Calculated properties

Calculations on AlB6N7 (Fmm2) with PET-OMat-S+D3(BJ) (machine-learned potential) yield a formation energy of -1.20 eV/atom.

Calculations on Al4PSb3 (Pmm2) ((001)-plane biaxial strain: +2%, cell clamped out of plane) with HSE06@PBE yield a computed band-gap energy of 1.23 eV.

Calculations on Ti4S3Se4Te (P3m1) with GFN1-xTB (tight binding) (remark: doubtful: it relaxed to a cell whose proportions differ from the given one's by over 8%) yield a softest optical mode frequency at q = 0 (negative if unstable) of -29.71 cm⁻¹.

With DFT (PBE), we obtain for La2Mn2N3Cl3 (P-6m2) a net magnetic moment μ of 0.74 μB per atom.

Calculations on Fe2PtNi9 (P4/mmm) with DFT (PBE) yield a N(E) within ~0.4 eV of EF of 1.092 states/eV per atom, a spin polarisation in the vicinity of the Fermi level of -54.32 % and a maximum local spin moment of 2.893 μ_B.

Calculations on Hg3ZnSe2TeS (Pm) ((001) in-plane biaxial strain of -2%) with MACE-MPA-0 (machine-learned potential) yield an average volume per atom of 29.0 Å^3/atom.

With DFT-LDA, we obtain for the calcium strontium titanium oxide CaSrTi2O6 (P4mm) a computed Eg^dir of 2.410 eV.

With DFT (PBEsol), we obtain for GeSiO4 (Cmmm) (+2% biaxial strain in the (001) plane) a strain energy of 8.383 meV atom⁻¹ and a direction-averaged in-plane stress σip (positive for tension) of 7.814 GPa.